DFT results

At the rev-vdW-DF2 level, the MoO(CH$_3$) adsorbate on Mo(110) shows a Bader net charge Q$_{ads}$ of -1.09 e, an adsorption-induced work function shift Δφ for a surface area of 1.12 nm² per adsorbate of -0.47 eV and a highest harmonic wavenumber of the adsorbate of 2972 1/cm.
According to transition-state theory on r2SCAN+rVV10, the reaction O-H* + HfCl4 → O-HfCl3* + HCl at a full inhibitor layer of acetylacetone (enol) (bound by Hacac + OH* → C5H7O2* + H2O; 3.3 per nm²) on amorphous HfO$_2$ surface bearing 6.7 OH groups per nm² (1.19 nm² cell, gas at 10 Pa) (remark: not checked against measurements; from a constrained structure, not a true saddle; one patch of a glass that a learned potential made; the top may be a constrained point on the way into the layer; with estimated vibrations) has a log₁₀ of the Arrhenius prefactor for the surface reaction starting from the adsorbed state, in s⁻¹, at 250 °C of 13.1 and a log k (base 10, k in s⁻¹) for the surface reaction from the adsorbed state at 250 °C of 6.9.
At the harmonic transition-state theory on optB88-vdW//rev-vdW-DF2 level, the reaction TiHF3* → TiF3* + H* on Al-terminated Al3Ti(110) (remark: the same calculation in rev-vdW-DF2 missed its lab check on barriers) shows a log10 of the rate constant of the forward reaction in s⁻¹ at 200 °C of 4.7, a log10 of the rate constant of the forward reaction in s⁻¹ at 300 °C of 6.3, a log10 of the rate constant of the forward reaction in s⁻¹ at 400 °C of 7.4 and a log10 of the reverse rate constant in s⁻¹ at 300 °C, per site at unit coverages of 10.6.
According to r2SCAN-D4//ωB97X-D3(BJ), gaseous Ir(thd)(CO)2 (name: dicarbonyl(2,2,6,6-tetramethyl-3,5-heptanedionato)iridium) (remark: not checked against measurements) has a vertical ionization energy of 7.98 eV, an adiabatic ionization energy of 7.99 eV, a vertical first electron affinity of 0.49 eV, an EA_ad of 0.91 eV and a VDE of the anion of 1.10 eV.
According to TASK, substitutional aluminum (Al_Zn) with additional hydrogen near the a-Al$_2$O$_3$/a-InGaZn$_4$O$_7$ heterointerface (0.1 Å into the amorphous InGaZn4O7 from interface 1) (remark: one site in one model; shallow levels aren't counted; the passivant doesn't stay bonded at the defect; its depth differs with its charge) has a charge state stable throughout the band gap of amorphous InGaZn$_4$O$_7$ of 2 e.
At the DFT-HSE06 level, interstitial N in diamond cubic Si (Fd-3m) (net spin 0 μB at charge +1 and 1 μB at charge 0) (remark: other motions may carry the capture; such barriers missed their lab check, and real ones can be far lower) shows an activation barrier for capture of an electron at charge +1, Marcus model of 0.48 eV.
At the CCSD(T)//ωB97X-D3(BJ) level, the reaction BH$_2$(NH$_2$)(g) → BH(NH$_2$)(g) + H(g) (remark: not checked against measurements) shows a BDE at 0 K of 4.51 eV.
At the r2SCAN+rVV10 level, a shorted metal-ferroelectric-metal structure of Pca2_1 ZrO$_2$(111) with N-terminated MoN(0001) as top and bottom electrodes (6 cation planes thick, NiAs-type MoN strained to fit the film, abrupt single-domain model, polarization counted from cubic fluorite, at the interface that the polarization points toward) (remark: not checked against measurements; an electrode reconstructed; the film became distorted at an interface) shows an interface distance d from the film's terminal cations to the electrode's first atomic layer of 2.18 Å, an out-of-plane buckling of the electrode's atomic layer adjacent to the film of 0.16 Å, an areal Bader charge density of the nearer half of the electrode of -3.34 e/nm², an average atoms-in-molecules (AIM) charge q(O) of the film's outermost oxygen of -1.07 e and a maximum height of the film's O atoms above its outermost cation plane of 0.92 Å.
At the rev-vdW-DF2 level, PF$_3$ adsorbed on the Rh(111) surface precovered with 6.0 × 10^14 O atoms/cm² (1.01 nm² cell) shows a Bader net charge Q$_{ads}$ of 0.20 e, an adsorption-induced work function change of -0.10 eV and a highest harmonic wavenumber of the adsorbate of 856 1/cm.
At the r2SCAN-D4//ωB97X-D3(BJ) level, the gas-phase dissociative electron attachment e⁻ + iBu → CH3CH(CH)CH3⁻ + H (parent molecule: isobutyl radical) (remark: not checked against measurements) shows a thermochemical reaction threshold ΔE(0 K) of 3.98 eV.
According to ωB97M-V/SMD//B3LYP-D4, the aqueous oxidation of the Si-C bond of SiF3-CH3 (a cluster model of a low-k organosilicate) by HO2⁻ (3 further explicit waters, etchant at 1 mol/L, multistep oxidation) (remark: this method missed its lab check; no saddle was found, so a constrained structure stands in for it; a structure keeps a stray imaginary mode) has a ΔE‡_el (separated reactants → TS1, Si-O bond formation) of -19.3 kJ/mol.
At the r2SCAN+rVV10 + SOC level, Sn on W's site beside a vacancy of Se in free-standing monolayer 2H-WSe2 (remark: such values missed their lab check) shows an E(+1/0) - E$_{VBM}$ of -0.18 eV, an E$_{CBM}$ - E(+1/0) of 1.60 eV, a Fermi-level position of the +1/0 charge-state transition, with the vacuum level as zero of -5.27 eV, an E(0/-1) - E$_{VBM}$ of 0.63 eV, an E$_{CBM}$ - E(0/-1) of 0.79 eV and a Fermi-level position of the 0/-1 charge-state transition, with the vacuum level as zero of -4.46 eV.
According to DFT-r2SCAN, brittle cleavage along a (111) sheet of Ta solutes occupying Cu lattice sites in Cu (Fm$\bar{3}$m, No. 225) (4.52 Ta per nm² or 1 per 4 primitive cells of the plane, neutral cell, cut between atomic planes 2.06 Å apart) (remark: this method missed its lab check) has a change in relaxed ideal work of fracture per Ta atom (energy at the new surface minus that in the bulk, negative if embrittling) of 0.07 eV and a relative change in relaxed work of separation with respect to the pure crystal of 1.7 %.
According to RPBE//rev-vdW-DF2, the reaction Al(C2H5)3(g) → 1/4 Al4C3(s) + 3/2 C(s) + 15/4 CH4(g) (remark: this method missed its lab check, putting depositions too far uphill) has a reaction energy (electronic) of -2.22 eV, a Δ$_r$G at 200 °C, p$_i$ = 1 bar for every gas of -3.72 eV, a Δ$_r$G at 300 °C, p$_i$ = 1 bar for every gas of -3.99 eV and a Δ$_r$G at 400 °C, p$_i$ = 1 bar for every gas of -4.25 eV.
At the BEEF-vdW on rev-vdW-DF2 geometries level, an ordered monolayer of the sulfonic acid C4H10O3S (R-SO3H → RSO3* + ½ H2, R = butyl) on unmodified cobalt (0001) (4.76 molecules per nm², 1 per cell) (remark: not checked against measurements; uncertain by about 0.2 μB) shows a m$_{spin}$(coated FM slab) − m$_{spin}$(uncoated FM slab) of 0.0 μB per molecule.
According to r2SCAN+rVV10, the reaction Hf-O + NH3 → Hf-NH2 + H-O of one molecule with one Hf-O bond in amorphous HfSiO4 (at the bond with the lowest transition state found) (remark: barely checked against measurements; a learned potential made the glass; probably about 0.2 eV too low, to judge by coupled cluster on molecules; the search is unsure in glasses with a metal; the attacked bond doesn't fully break; includes the molecule's move from another atom, where it may react more easily) has a reaction barrier measured from the molecule's most stable state beside the bond of 0.43 eV.
At the r2SCAN-D4/SMD//B3LYP-D4 level, the aqueous cleavage of the Si-O bond of Si(OH)2-O in the ring Si(OH)2O(Si(OH)2O)2 (a cluster model of strained SiO2) by acid hydrolysis with H3O⁺ (3 further explicit waters, etchant at 1 mol/L, associative path) (remark: this method missed its lab check; probably too high, as the hydronium must stay beside the bond) shows a G$_{rel}$ of the reactant complex (RC) at 25 °C, with the infinitely separated reactants set to zero of 15.8 kJ/mol, an activation free energy from the separated reactants to the first transition state (Si–O bond formation) at 25 °C of 69.5 kJ/mol, a ΔG(INT1, adduct) at 25 °C relative to separated reactants of 58.6 kJ/mol, a Gibbs free energy of the second transition state (H transfer) relative to the separated reactants at 25 °C of 78.2 kJ/mol, a relative Gibbs energy of the adduct INT2 (25 °C, separated reactants as zero) of 82.6 kJ/mol and a Gibbs free energy of TS3 (Si-O bond cleavage and H transfer) relative to the separated reactants at 25 °C of 86.0 kJ/mol.
According to r2SCAN+rVV10, the reaction O-H* + AlMe2(OiPr) → O-AlMe2* + iPrOH (AlMe2(OiPr) = isopropoxodimethylaluminium) at a full inhibitor layer of (dimethylamino)trimethylsilane (bound by SiMe3(NMe2) + H* → SiC3H9* + C2H7N; 2.8 per nm²) on amorphous SiO2 with 4.1 OH per nm² (1.45 nm² cell) (remark: one patch of a glass that a learned potential made; the slab has a lower form) has a q$_B$(reacting H, TS) from Bader charge analysis of 0.63 e and a q$_B$(reacting Al, TS) from Bader charge analysis of 2.48 e.
According to r2SCAN+rVV10, a free-standing (112) film of 8 cation layers cut from tetragonal (P42/nmc) ZrO2 (indexed on a 3.6 × 3.6 × 5.2 Å cell, with 3 × (O replaced by 2 F) on each face per 37 Å² cell) (remark: not checked against measurements; it may have no barrier to the lower form; only metastable) has a mean bond length of F bound to 3 cations (inside the film) of 2.29 Å and a mean Bader charge of F bound to 3 cations (inside the film) of -0.81 e.
At the r2SCAN+rVV10 level, Si$_2$H$_6$ adsorbate on a distorted, bare cubic TaN(100) slab (coverage 0.65 per nm², intact) (remark: this method missed its lab check; distant slab atoms move, so it may depend on the cell's size; the thin slab distorts; the surface is metastable, as it has a lower form; at best metastable, as a reacted form is lower in r2SCAN+rVV10) shows an adsorption energy, defined as E(adsorbate/surface) − E(surface) − E(free adsorbate) of -1.51 eV.
According to DFT-r2SCAN, Ge substituting for Ga at an a-type threading edge dislocation (TED) in GaN (P6$_3$mc, No. 186) (Burgers vector 1/3⟨11-20⟩, line along [0001], glide plane (1-100), core structure: 5/7 ring, one defect per 10.4 Å of line) has a nearest-neighbor distance of Ge at the dislocation core, charge state +1 of 1.85 Å, a q_Löwdin(Ge) at the dislocation core, defect charge q = +1 of 0.87 e, a separation between the most favourable binding site and the centre of the dislocation core in charge state +1 of 1.1 Å and an excess Voronoi cell volume in the defect-free core at its preferred segregation site (charge state +1) of 13.2 %.
At the transition-state theory on r2SCAN+rVV10 (no better than guessing on published processes) level, the initial uptake of bis(cyclopentadienyl)ruthenium after the inhibitor butylphosphonic acid (100 Pa; a layer with a one-molecule gap in each cell wherever it stays, which leaves SiOCH with none) on uncovered Cu(111) compared with a SiOCH surrogate, methylated amorphous SiO$_2$ carrying 2.8 Si-bound CH$_3$ and 1.4 OH per nm² (precursor at 10 Pa) (remark: this method missed its lab check on sticking probabilities; first steps on ideal surfaces, not a film's selectivity; one patch of a glass that a learned potential made; the limits are for a further step that takes 1 s or no time; the slab may have a lower form; this approach missed its lab check on selectivity; uptake on Cu(111) is rough; uptake on SiOCH may be too low) shows a lower limit of log10 of the uptake-rate ratio Cu(111)/SiOCH at 150 °C of -13.7 and an upper estimate of log10 of the uptake rate on Cu(111) relative to SiOCH at 150 °C of -12.1.
According to PBE0-D3(BJ)/SMD//B3LYP-D4 with no outer waters, the aqueous equilibrium [VO2(H2O)4]⁺ + C6H6O2 ⇌ [VO(C6H5O2)(OH)(H2O)2]⁺ + 2 H2O (ligand, in any protonation state: catecholate) (remark: not checked against measurements, and ωB97M-V/SMD's mean absolute error on binding constants is 8.1 log units) has a logarithm of the equilibrium constant (log_10 K) at 25 °C of 2.7.
According to DFT-r2SCAN, a Ga atom (bonded to 5 O; 2.88 Å from the defect) at interstitial H (charge -1; as a hydroxyl; nearest metals Ga at 2.4 Å, Zn at 2.4 Å, Ga at 2.7 Å, Ga at 2.9 Å and Ga at 2.9 Å) in amorphous Ga-Zn oxide (Ga:Zn = 2:1) (remark: such values missed their lab check; a learned potential made the glass; metals trap two of the electrons, and in HSE06 such forms are almost never as stable as charge +1; includes a lasting rearrangement of the glass; the sign means little, as η is near 1) has a ⁷¹Ga NMR quadrupolar coupling parameter C_Q of 17.9 MHz and an electric-field-gradient (EFG) asymmetry η of 0.91.
At the optB88-vdW on rev-vdW-DF2 geometries level, an ordered monolayer of the phosphonic acid C12H27O3P (R-PO(OH)2 → RPO3H* + H*, R = dodecyl, H* on a surface anion) on adsorbate-free anatase TiO$_2$(101) (3.45 molecules per nm², 2 per cell) (remark: not checked against measurements) shows a reaction energy per molecule relative to the uncoated surface and gas-phase molecules (negative = favorable) of -3.60 eV.
At the ωB97M-V//ωB97X-D3(BJ) level, the gas-phase dissociation MoCl5(OMe2)⁻ → MoCl5⁻ + Me2O (remark: not checked against measurements; far from the other functionals) shows a dissociation energy D_0 of 0.43 eV.
According to ωB97M-V/SMD//B3LYP-D4 with 12 explicit outer waters, the reaction [Mn(NH$_3$)$_3$(H$_2$O)$_3$]²⁺ + NH$_3$ ⇌ [Mn(NH$_3$)$_4$(H$_2$O)$_2$]²⁺ + H$_2$O in aqueous solution (remark: this method missed its lab check; the method's mean absolute error on like measurements is 1.8 log units) has a log K for binding at 25 °C of 2.0 and a standard Gibbs free energy of reaction at 25 °C of -11.6 kJ/mol.
At the binary-encounter-Bethe (BEB) theory on Hartree-Fock orbitals with an ωB97M-V threshold level, gaseous SbCl2 (name: antimony dichloride) (remark: not checked against measurements) shows a total cross section for ionization by electron impact at 10 eV of 0.238 Å², a total cross section for ionization by electron impact at 12 eV of 0.579 Å², a total cross section for ionization by electron impact at 15 eV of 1.99 Å², a total cross section for ionization by electron impact at 20 eV of 4.71 Å², a total cross section for ionization by electron impact at 30 eV of 8.04 Å² and a total cross section for ionization by electron impact at 50 eV of 10.4 Å².
According to DFT-r2SCAN, 4H-SiC:Al (P63mc, [Al] = 1.3×10²¹ cm⁻³, 2.78% of C sites) (periodic array of neutral dopants, site beside 4 Si (quasi-cubic), at the undoped r2SCAN lattice, site symmetry 3m, no spin-orbit coupling) (remark: not checked against measurements; another form is close in energy, and other methods may prefer it; one dopant per cell can't show mixed charge states) has a number of itinerant carriers in the host bands per dopant of 0.00.
At the RPBE//rev-vdW-DF2 level, the reaction Al(CH3CH(CH2)CH3)(Me-amd)* → Al(Me-amd)* + CH3CH(CH2)CH3* on Al-terminated θ-CuAl2(001) (Me-amd: N,N'-dimethylacetamidinate) (remark: this method puts whole depositions too far uphill) shows a reaction energy for separately adsorbed reactants and products of 0.23 eV.
At the DFT-r2SCAN level, V$_{Ge}$–Si$_{Ge}$ in rutile GeO$_2$ (P4$_2$/mnm, No. 136) (charge -4, C1 but nearly Cs symmetry, local vibrational mode: the only one, mostly of atoms other than the defect's Si) shows a fraction of the mode's kinetic energy on one O atom 1.66 Å from the defect Si atom of 0.65, a fraction of the mode's kinetic energy on a nearby O atom of 0.14 and a fraction of the mode's kinetic energy localized on the defect's Si atom of 0.09.
At the DFT-r2SCAN level, an O atom (bonded to 2 In and 2 Zn; 3.17 Å from the defect) at an O vacancy holding one H (charge +1; as H on metal; the missing O was bonded to 2 In and 2 Zn; nearest metals Zn at 1.8 Å, Zn at 1.9 Å, In at 2.2 Å, In at 2.6 Å and Ga at 3.4 Å) in amorphous 2:1:2 indium-gallium-zinc oxide (remark: such values missed their lab check; a learned potential made the glass) shows an oxygen-17 quadrupolar coupling C_Q of 1.89 MHz and an electric-field-gradient (EFG) asymmetry η of 0.53.